Simulation summary

We ran HSE06+BSE on orthorhombic VSc2PO8 (space group Amm2) and found that its binding energy of the lowest direct exciton is 1.141 eV, its energy of the lowest bright exciton is 3.577 eV and its refractive index at 589 nm with excitons is 2.043.
When Sc4C2SbAs (space group P-6m2) is calculated with PET-MAD-S 1.6 (machine-learned potential), the lowest optical phonon at the zone centre (negative if imaginary) is 62.67 cm⁻¹.
When monoclinic Al9NbTi2 (space group C2/m) (+3% biaxial strain parallel to (001)) is calculated with r²SCAN, the volume is 16.3 Å³ per atom.
We ran HSE06 on Mg2AsN3 (space group Cmc21) (+3.38% shear strain between [100] and [001]) and found that its onset of strong absorption (10 per μm) is 5.491 eV, its reflectance at 589 nm is 11.87 %, its refractive index at 589 nm is 2.051, its extinction coefficient at 589 nm is 0.000, its refractive index at 193 nm is 2.637 and its extinction coefficient at 193 nm is 0.617.
We ran mBEEF on WAs (space group P63/mmc) and found that its density of states within about 0.2 eV of the Fermi level is 0.641 states/eV per atom.
When C14H14B2N2O12Pt (space group P-1) is calculated with HSE06+D3(BJ), the calculated band gap is 3.04 eV.
We ran PBEsol on tetragonal SrBaCl4 (space group P4/mmm) ((110) biaxial strain, ε∥ = +2.4%, ε⊥ = 0) and found that its mean electron mass is 0.48 electron masses.
We ran LDA (VWN) on zinc-blende CdS and found that its hole mass (harmonic mean over directions) is 0.235 m_e. In the lab, CdS (wurtzite, zincblende) shows a hole mass of 0.8 m_e (300 K).
We ran PET-OMat-S (machine-learned potential) on CuAu-type GaCuS2 and found that its elastic constant C44 is 49.05 GPa, its Poisson's ratio (Hill average) is 0.298, its longitudinal speed of sound in a polycrystal is 5.377 km/s, its transverse speed of sound in a polycrystal is 2.883 km/s and its elastic Debye temperature is 358.6 K. Experiment gives GaCuS2 (I-42d) a Debye temperature of 356 K (T to 0 K limit).
When orthorhombic Al2SiO5 (space group Cmcm) is calculated with PBEsol, the bulk modulus is 222 GPa. Experiment gives Al2SiO5 (sillimanite, Pnma) a bulk modulus of 169 GPa.
We ran HSE06 on β-TaLi3O4 and found that its shortest distance from Li to its first shell of neighbours is 2.031 Å and its longest distance from Li to its first shell of neighbours is 2.234 Å.
When tetragonal CdRb2GeSe4 (space group I-4) (ordered I-4 structure with 100% unlike-atom pairs) is calculated with GW (G0W0@r²SCAN), the calculated band gap is 2.81 eV.